Computed values

Within hybrid DFT (HSE06), Z-phase CrTaN in P4/nmm, no. 129 ((001)-plane biaxial strain: +1.5%) is found to have a frequency of the lowest Γ-point optical mode (negative values denote imaginary frequencies) of 109.5 cm-1.